Calculated properties

r2SCAN gives HfPdAl (P6₃/mmc, No. 194) a formation energy per atom of -0.7 eV per atom.
r2SCAN gives GdYbTh₂Si₈ (P6/mmm, No. 191) a formation energy per atom of -0.6 eV per atom.
r2SCAN predicts that GdNiSb (F4̄3m, No. 216) has a formation energy per atom of -0.9 eV per atom.
r2SCAN gives CaBeF₄ (calcium fluoroberyllate) (P2₁/c, No. 14) a formation energy per atom of -3.9 eV per atom.
PBE gives MgGa₂Te₄ (I4̄, No. 82) a formation energy per atom of -0.5 eV per atom.
r2SCAN gives NaSr₂LaSe₄ (I4/mmm, No. 139) a formation energy per atom of -2.2 eV per atom.
r2SCAN gives Cs₃PO₃Se (P2₁/m, No. 11) a formation energy per atom of -2.1 eV per atom.
r2SCAN gives KSc(CO3)2 (R-3m) a formation energy per atom of -2.3 eV per atom.
Experiment gives CdCl2 (R-3m) a formation enthalpy of -389 kJ/mol (298 K). r2SCAN+rVV10 predicts that CdCl₂ (cadmium chloride) (P6₃mc, No. 186) has a formation energy per atom of -1.4 eV per atom.
r2SCAN0 gives Be₂Al₂O₅ (C2/m, No. 12) a formation energy per atom of -3.2 eV per atom.
HSEsol gives CsTlSe₂ (I4̄m2, No. 119) a formation energy per atom of -0.7 eV per atom.
r2SCAN+U gives FeAl₃O₆ (R32, No. 155) a formation energy per atom of -2.9 eV per atom.
r2SCAN gives Ce₂AlB₉ (Cmmm, No. 65) a formation energy per atom of -0.6 eV per atom.
HSE06 gives Na₂PdH₄ (I4/mmm, No. 139) a formation energy per atom of -0.3 eV per atom.
r2SCAN predicts that V₂MnSi₆ (C222, No. 21) has a formation energy per atom of -0.4 eV per atom.
r2SCAN gives Li₅NiO₄ (C2/m, No. 12) a formation energy per atom of -1.7 eV per atom.
In experiments on TiBr3 (phase not stated), the formation enthalpy is -550.2 kJ/mol (298.15 K). PBE predicts that TiBr₃ (titanium tribromide) (P1̄, No. 2) has a formation energy per atom of -1.2 eV per atom.
r2SCAN predicts that Eu2PtBi (Cmcm) has a formation energy per atom of -0.9 eV per atom.
HSE06 predicts that ZnBe₂N₂ (P4̄m2, No. 115) has a formation energy per atom of -0.7 eV per atom.
r2SCAN+D4 gives S₂O₂Cl₅ (R3, No. 146) a formation energy per atom of -0.5 eV per atom.
r2SCAN predicts that ThNi₉Si₄ (I4₁/amd, No. 141) has a formation energy per atom of -0.3 eV per atom.
r2SCAN predicts that Zr5ZnGa2 (I4/mcm) has a formation energy per atom of -0.5 eV per atom.
r2SCAN+rVV10 gives Be₄OF₆ (R3, No. 146) a formation energy per atom of -3.4 eV per atom.
r2SCAN gives MoB₂O₆ (Pmn2₁, No. 31) a formation energy per atom of -2.3 eV per atom.